First-principles data

At the r2SCAN level, PaK2Te3O12 (space group R-3m) shows a reflectivity at 450 nm of 12 %, a reflectivity at 550 nm of 9 %, a reflectivity at 633 nm of 8 % and a reflectivity at 650 nm of 7 %.

According to r²SCAN+rVV10, C10H8Br2CdI2N2 (space group P21/c) has a N-site Vzz of -7.01 ×10²¹ V/m², an EFG asymmetry parameter η at the N site of 0.23, a magnitude of the N quadrupole coupling constant of 3.46 MHz, a highest pure quadrupole resonance frequency of nitrogen of 2.80 MHz, a Cd-site Vzz of 4.41 ×10²¹ V/m² and an EFG asymmetry parameter η at the Cd site of 0.98.

According to r2SCAN, RbPtSi (space group Cmce) has a g(EF) of 0.23 per eV per atom.

According to r²SCAN+rVV10, thallium actinium sulfide (TlAcS2) (space group R-3m) has an E above hull of 44 meV atom⁻¹, a cohesive energy of 4.81 eV per atom, a theoretical density of 6.68 g cm⁻³ and a SOC-corrected formation energy of -1.680 eV per atom.

At the r2SCAN level, the Hf-Nb-Cr compound HfNbCr (space group Imma) shows a (ρλ)_max (worst transport axis) of 26.6 ×10⁻¹⁶ Ω m².

At the r²SCAN+U level, copper iron americium oxide (Cu3Fe4AmO12) (space group Im-3) shows a shortest Cu–O bond length of 1.88 Å, a shortest Fe–O bond length of 2.00 Å and a shortest Am–O bond length of 2.58 Å.

At the r2SCAN level, the Ba-Sr-Ca compound Ba3Sr2Ca2 (space group C2/m) shows a Sr-site Vzz of -1.56 ×10²¹ V/m², an EFG asymmetry parameter η at the Sr site of 0.39, a magnitude of the Sr quadrupole coupling constant of 11.5 MHz, a highest pure quadrupole resonance frequency of strontium of 1.90 MHz, a Ca-site Vzz of 1.03 ×10²¹ V/m² and an EFG asymmetry parameter η at the Ca site of 0.08.

At the r2SCAN level, manganese hafnium sulfide (Mn2HfS4) (space group P4122) shows an E_coh (SOC) of 4.85 eV per atom.